DFT results

Crystal, Symmetry, Case, Functional, Remark, Result
"wurtzite AlN alloyed with Ca and Hf at 16.7% and 16.7% of the cation sites, respectively", -, "(0001) layer biaxially strained by +3%, one quasi-random Al₃₂Ca₈Hf₈N₄₈ structure, one polar domain", LDA, not checked against measurements, "piezoelectric tensor component e33 2.95 C/m²; piezoelectric tensor component e31 -0.56 C/m²; piezoelectric tensor component e15 -0.14 C/m²; substrate-clamped piezoelectric coefficient (e31,f) -2.78 C/m²"
gas-phase dissociative ionization e⁻ + Mo(NtBu)2Me2 → Mo(NtBu)2Me + CH3⁺ + 2 e⁻, -, -, ωB97M-V//ωB97X-D3(BJ), not checked against measurements, thermochemical threshold at 0 K 12.68 eV
OH-terminated amorphous HfO₂ (6.7 OH nm⁻²), -, "reaction O-H* + Hf(MeCp)2Me(OMe) → O-Hf(MeCp)2Me* + MeOH (Hf(MeCp)2Me(OMe) = methoxo(methyl)bis(methylcyclopentadienyl)hafnium) at a full inhibitor layer of acetylacetone (enol) (bound by Hacac + OH* → C5H7O2* + H2O; 3.3 per nm²), 1.19 nm² supercell", rev-vdW-DF2//r²SCAN+rVV10, "not checked against measurements; a spectator ligand has slipped on or left its metal; a surface atom is drawn up, over an unknown barrier; one patch of a glass that a learned potential made", reaction energy from the separated reactants to the adsorbed products 1.98 eV; energy of the separated products relative to the separated reactants 2.89 eV
non-crystalline SiO₂ having 1.4 free OH groups per nm² of surface, -, "one impact of a neutral 25 eV Ar atom, incident along the normal, on a line that passes 0.34 Å from O 0.6 Å below the top and 1.46 Å from Si 1.2 Å below the top, slab at 0 K, at the moment of the greatest force on the projectile", RPBE on r²SCAN geometries, "not checked against measurements; one trajectory, not a mean; a learned potential made the glass", potential energy change ΔE_pot from the resting slab and far-off projectile 9.35 eV
pristine Mo(110), -, "C atom (in C2H5Zn; bonded to 3 H and C) of the adsorbed product of the step ZnEt2 → ZnEt* + Et*, θ = 0.89 nm⁻²", PBEsol ΔSCF on r²SCAN+rVV10 geometries, "not checked against measurements; the product may have lower forms; a charge-transfer final state, so the main line may lie higher", "C 1s XPS chemical shift from C bound to 3 H and one C in gas-phase Zn(C2H5)2, with the work function of the surface before adsorption added -1.35 eV"
bond-breaking step that turns adsorbed Ti(NH₃)Br₄ into adsorbed Ti(NH₃)Br₃ plus bromine adatom on N/Ti-terminated TiN(100), -, -, harmonic transition-state theory on rev-vdW-DF2, this method missed its lab check on barriers, log10 k_fwd (s⁻¹) at 200 °C 4.5; log10 k_fwd (s⁻¹) at 300 °C 5.9; log10 k_fwd (s⁻¹) at 400 °C 6.9
the gas-phase abstraction PtCl2(CO)2 + SiCl3 → PtCl(CO)2 + SiCl4, -, -, PBE0-D3(BJ)//ωB97X-D3(BJ), the same calculation in ωB97M-V missed its lab check on activation energies; strong spin-orbit coupling is left out, "enthalpy of activation at 298 K (doublet pathway, from separated reactants) -39.2 kJ mol⁻¹"
bare Ru(0001) surface, -, "reaction MoCl5 → MoCl4* + Cl* at a full inhibitor layer of 3-hexyne (bound by hexyne → C6H9* + ½ H2; 3.2 per nm²), less one molecule per cell,, 1.57 nm² supercell", r²SCAN+rVV10, an unconfirmed saddle, "dTS(Mo–Cl), reacting atoms 3.27 Å; dTS(Cl–Ru), reacting atoms 2.36 Å"
gas-phase reaction BiMe2(NH2) → BiMe2 + NH2, -, -, PBE0-D3(BJ), not checked against measurements, bond dissociation energy at 298 K (as an enthalpy) 228.1 kJ mol⁻¹; entropy of reaction at 298 K and 1 bar 146 J/(mol K)
diamond-cubic germanium, -, La_Ge center, r²SCAN, -, "nearest-neighbour La–Ge distance, charge state +1 2.80 Å; displacement of La from the lattice site in charge state +1 1.28 Å; nearest-neighbour La–Ge distance, charge state 0 2.82 Å; displacement of La from the lattice site in charge state 0 1.25 Å; nearest-neighbour La–Ge distance, charge state -1 2.81 Å; displacement of La from the lattice site in charge state -1 1.24 Å"
corundum (aluminium oxide), -, "Ni_Al center, +1 charge state, 1 × 10²⁰ defects per cm³, excluding phonon scattering by free carriers", HSE06 (partly with r²SCAN force constants) + T-matrix and Boltzmann transport, the same calculation in r2SCAN missed its lab check on dopants that give free carriers, average phonon-defect scattering rate at 2 THz due to the mass difference only 0.11 ns⁻¹; average phonon-defect scattering rate at 3 THz due to the mass difference only 0.71 ns⁻¹; average phonon-defect scattering rate at 4 THz due to the mass difference only 3.2 ns⁻¹; average phonon-defect scattering rate at 6 THz due to the mass difference only 57 ns⁻¹; average phonon-defect scattering rate at 8 THz due to the mass difference only 75 ns⁻¹; average phonon-defect scattering rate at 12 THz due to the mass difference only 34 ns⁻¹
one S atom on free-standing pristine monolayer 1H-WS2, -, -, RPBE-D3(0) on r²SCAN+rVV10 geometries, "r2SCAN+rVV10 missed the one such barrier measured; bonds of the sheet break open; the guest pulls one of the sheet's atoms from its place; the atom probably desorbs more easily than it passes; changing places with one of the sheet's atoms may be far easier; changing places with one of the sheet's atoms is probably far easier; partly strain, at r2SCAN+rVV10's lattice constant", ΔE‡ for passage through the sheet (from the landing site) 5.82 eV
O-site vacancy in a low-density amorphous InGaZnO₄ model (5.24 g/cm³), -, realization no. 1 of the 168-atom cell, DD-PBE0, a learned potential made the glass; not checked against measurements, "E_CBM − ε(+2/0), each charge state in its own ground-state site 0.72 eV"
bulk Rh, Fm-3m, etch reaction Rh(s) + 2 HCl(g) + CO(g) → RhCl2(CO)(g) + H2(g), r²SCAN+rVV10, -, energy change of the overall reaction per etched atom 0.81 eV
CH₃CH₂CHC on the (111) surface of nickel, -, -, rev-vdW-DF2, -, nearest-neighbour C_ads–Ni_surf distance 1.84 Å; max. C-C bond length (adsorbate) 1.53 Å
gas-phase DI channel e⁻ + TeF₄ → 2e⁻ + TeF₃⁺ + F, -, -, r²SCAN-D4//ωB97X-D3(BJ), not checked against measurements, thermochemical threshold at 0 K 12.89 eV
bare TiN(100) against amorphous SiO₂ terminated by 4.1 OH per nm², -, "initial uptake of MoOCl4 after the inhibitor acetylacetone (enol) (100 Pa; a layer with a one-molecule gap in each cell wherever it stays), precursor supplied at 10 Pa", transition-state theory on optB88-vdW//r²SCAN+rVV10 (no better than guessing on published processes), "r2SCAN+rVV10 missed its lab check on sticking probabilities; first steps on ideal surfaces, not a film's selectivity; one patch of a glass that a learned potential made; the limits are for a further step that takes 1 s or no time; the slab has a lower form; this approach missed its lab check on selectivity; uptake on TiN(100) may be too high", lower bound on log₁₀(r_TiN(100)/r_SiO₂) at 550 °C 0.1; upper bound of the log10 uptake-rate ratio of TiN(100) to SiO₂ at 550 °C 2.4
bare Cu(111) surface, -, "reaction HfCp(NMe2)3 → C11H22HfN3* + H* (by C-H scission; HfCp(NMe2)3 = (cyclopentadienyl)tris(dimethylamido)hafnium) at a full inhibitor layer of CF3COOH (bound by CF3COOH → C2O2F3* + ½ H2; 6.1 per nm²), cell footprint 1.48 nm², gas pressure set to 10 Pa", transition-state theory on optB88-vdW//r²SCAN+rVV10, "not checked against measurements; a higher saddle may lie on the way; a surface atom is drawn up, over an unknown barrier; an unconfirmed saddle; the adsorbed precursor is ionized, so this holds only at about one per cell; the inhibitors move aside, over an unknown barrier; with estimated vibrations", Arrhenius parameter Ea for the rate constant from the adsorbed state at 250 °C 2.42 eV; log10 of the forward rate constant from the adsorbed state (s⁻¹) at 250 °C -10.6
"freestanding (111)-oriented ZrO₂ thin film 5 cation layers thick, cut from the ferroelectric orthorhombic Pca2_1 phase", -, "polar axis ∥ c, double-sided HF adsorption at 1 per 46 Å² per face", r²SCAN+rVV10, not checked against measurements; it may have no barrier to the lower form; only metastable, mean bond length of F bound to 1 cation (at the polarization's negative face) 1.96 Å; mean Bader charge of F bound to 1 cation (at the polarization's negative face) -0.73 e; average metal–oxygen bond distance for O bonded to 2 cations at the negatively poled surface 2.00 Å; average Bader charge of O bonded to 2 cations at the negative polar face -1.26 e; average metal–oxygen bond distance for O bonded to 3 cations at the negatively poled surface 2.14 Å; average Bader charge of O bonded to 3 cations at the negative polar face -1.32 e
gas-phase electron-impact dissociative ionization e + Pt(CO)₂(PH₃) → Pt(CO)(PH₃)⁺ + CO + 2e, -, -, r²SCAN-D4//ωB97X-D3(BJ), not checked against measurements, thermochemical threshold at 0 K 9.52 eV
V + Bi system (two neutral atoms in free space), -, "lowest electronic state found, unrestricted calculation", scalar-relativistic PBE0, unlike r2SCAN's, difference between the numbers of majority- and minority-spin electrons at 1.2 Å 2
"Si(100) 2×1 with both atoms of every dimer bearing one H, after 5.1 HF per nm² have adsorbed", -, "removal of one surface atom as SiF4(g), 1.18 nm² surface cell", rev-vdW-DF2//r²SCAN+rVV10, "not checked against measurements; a rebuilt layer, which a real surface needn't reach; an upper bound", "energy of removal at the most favourable site found, using surface ligands where any are needed 1.00 eV"
gaseous Zn(EtCp)2⁺, -, "doublet, cation of: bis(ethylcyclopentadienyl)zinc", ωB97X-D3(BJ), -, ZPVE 7.639 eV
electron attachment to an isolated ZrF₂(OH) molecule with dissociation into neutral ZrF₂ and the OH⁻ anion, -, -, PBE0-D3(BJ)//ωB97X-D3(BJ), not checked against measurements; a ground state's spin is unsure, thermochemical threshold at 0 K 4.02 eV